DFT results

Q: What does ωB97X-D3(BJ) give for gaseous NF2Br⁻ (doublet, in loosely held pieces, anion of: bromodifluoroamine)?
A: The d_min(N–F) is 1.355 Å and the N–Br separation is 3.161 Å.